DFT results

Cu₂MnSiSe₄ (space group I4̄2m, tetragonal) by PBEsol+DMFT → max. long-lived d moment (PM state) 4.806 μB, largest instantaneous d-shell magnetic moment 4.827 μB